DFT results

## Li8SiGeO8 (Amm2), +1.6% uniaxial strain along [010], other dimensions held
DFT-PBE results
mean electron effective mass: 0.63 electron masses

## Li3BiTe3 (R3c)
DFT-PBEsol results
mean electron effective mass: 0.37 electron masses

## CdMnSSe (No. 8)
optB88-vdW results
mean electron effective mass: 0.10 electron masses

## ScCu2GaO4 (No. 12)
DFT (LDA) results
mean electron effective mass: 0.49 electron masses

## Sc2AlN3 (No. 71), (001) biaxial strain, ε_∥ = +1%, ε_⊥ = 0
DFT-PBE results
remark: doubtful
mean electron effective mass: 0.32 electron masses

## Sb6SSe4Te4, sheet
DFT (LDA) results
mean electron effective mass: 0.10 electron masses

## B2AlP2As (No. 156)
WC results
remark: doubtful
mean electron effective mass: 0.37 electron masses

## Pb2ZrSnSe6 (No. 8), sheared by +2.25% between the [100] and [010] axes
DFT (r2SCAN) results
mean electron effective mass: 0.62 electron masses